DFT results

formula  symmetry  system  functional  remark  mean phonon-defect scattering rate at 0.5 THz (mass perturbation only) [ns⁻¹]  mean phonon-defect scattering rate at 1 THz (mass perturbation only) [ns⁻¹]  mean phonon-defect scattering rate at 1.5 THz (mass perturbation only) [ns⁻¹]  mean phonon-defect scattering rate at 2 THz (mass perturbation only) [ns⁻¹]  mean phonon-defect scattering rate at 3 THz (mass perturbation only) [ns⁻¹]  mean phonon-defect scattering rate at 4 THz (mass perturbation only) [ns⁻¹]
IGZO (ZnInGaO$_{4}$)  R3m  B incorporated on the In sublattice, ordered model, charge +3, 1 unpaired electron, B relaxed off the site, no free-carrier scattering, 1e20 defects/cm³  PBEsol (partly with r²SCAN force constants) + T-matrix and Boltzmann transport  the same calculation in r2SCAN missed its lab check on dopants that give free carriers; leaves out scattering by the defect's spin or reorientation; the real, disordered material conducts heat much less well  0.014  0.20  0.96  1.8  12  29